formula & case & functional & remark & result \\
\hline
baddeleyite (ZrO2) & substitutional Mg on the Zr site paired with substitutional Mg on the Zr site (MgZr–MgZr), lowest-energy configuration for each charge state & r²SCAN & the pair may not be bound; not checked against measurements & relaxation volume (charge -4, Fermi level at the valence band top) 6.2 Å³; relaxation volume (charge -4, Fermi level at the conduction band bottom) 5.8 Å³; slope of the formation energy with tensile biaxial strain in the (001) plane (charge -4, Fermi level at the valence band top) -121 meV/%; slope of the formation energy with tensile strain under uniaxial stress along [100] (charge -4, Fermi level at the valence band top) -172 meV/% \\
Si & substitutional Pt impurity paired with a Na interstitial (Pt_Si–Na_i), lowest-energy configuration for each charge state & DD-r²SCAN & the spin is unsure & relaxation volume (charge 0) 12.8 Å³; slope of the formation energy with tensile biaxial strain in the (001) plane (charge 0, minimum over orientations) -217 meV/%; slope of the formation energy with tensile biaxial strain in the (001) plane (charge 0, maximum over orientations) -42 meV/%; slope of the formation energy with tensile strain under uniaxial stress along [110] (charge 0, minimum over orientations) -135 meV/%; slope of the formation energy with tensile strain under uniaxial stress along [110] (charge 0, maximum over orientations) -19 meV/% \\
sapphire (Al2O3) & substitutional C on the O site paired with substitutional N on the O site (CO–NO), lowest-energy configuration for each charge state & HSE & the spin is unsure; not checked against measurements & relaxation volume (charge +1, Fermi level at the valence band top) 7.1 Å³; relaxation volume (charge +1, Fermi level at the conduction band bottom) 15.3 Å³ \\
cubic Y2O3 & substitutional Fe on the Y site (FeY), lowest-energy configuration for each charge state & DD-r²SCAN & not checked against measurements & relaxation volume (charge +1, Fermi level at the valence band top) -14.9 Å³; relaxation volume (charge +1, Fermi level at the conduction band bottom) -10.2 Å³ \\